A neutral silver-on-platinum antisite defect (Ag_Pt) (next to 4 Pt and 8 Zn) in Zn2AgPt3 (P4/mmm) (24-atom cell, from the pure elements) was studied in AM05 (remark: doubtful: it includes the strain energy of another functional's geometry), where its E_form equals 0.7 eV. Within MACE-MPA-0 (machine-learned potential), a neutral antimony-on-scandium antisite defect (Sb_Sc) (5-fold site) in ZrSc3Sb2 (P-4m2) (24-atom cell, from the pure elements) is found to have an E_form of 2.1 eV. Within PBEsol, a neutral cobalt vacancy (V_Co) in Al3CoTa2 (R-3m) (24-atom cell, from the pure elements) is found to have an E_form of 2.2 eV. Within optB88-vdW, a neutral native sulfur interstitial (S_i) in RbHS (Cmcm) (24-atom cell, from the pure elements) (remark: doubtful: it includes the strain energy of another functional's geometry) is found to have an E_form of 0.2 eV. Within MS-B86bl, a neutral Nb-on-Si antisite in Nb4C2SiSn (P-6m2) (32-atom cell, from the pure elements) (remark: doubtful: it includes the strain energy of another functional's geometry) is found to have an E_form of 2.7 eV. Within WC, a neutral copper vacancy (V_Cu) (next to 8 Cu and 6 Zn) in Zn3Cu4 (I4/mmm) (35-atom cell, Zn-rich) (remark: doubtful: it includes the strain energy of another functional's geometry) is found to have an E_form of 0.9 eV. Within PBEsol, a neutral Ag-on-Cu antisite in Ag5Cu2 (C2/m) (35-atom cell, Cu-rich) is found to have an E_form of 0.0 eV. Within MACE-MPA-0 (machine-learned potential), a neutral Cr vacancy in MgCrGaS4 (Imma) (28-atom cell, from the pure elements) is found to have an E_form of 4.3 eV. Within PET-MAD-S 1.6 (machine-learned potential), a neutral interstitial nitrogen atom (N_i) in V3TiC2P2 (P3m1) (32-atom cell, from the pure elements) is found to have an E_form of 2.1 eV. Within r2SCAN+SOC, a neutral Nb vacancy in NbWTe4 (P-3m1) (48-atom cell, from the pure elements) (remark: doubtful: it includes the strain energy of another functional's geometry) is found to have an E_form of 2.6 eV. Within r2SCAN+SOC, a neutral hafnium vacancy (V_Hf) (site 2 of 3) in NbHf6C7 (R-3m) (42-atom cell, from the pure elements) (remark: doubtful: it includes the strain energy of another functional's geometry) is found to have an E_form of 9.5 eV. A neutral Al vacancy (site 1 of 2) in Sc3Ga3Al2N8 (P-4) (32-atom cell, from the pure elements) was studied in HSE06 (remark: doubtful: it includes the strain energy of another functional's geometry), where its E_form equals 9.8 eV.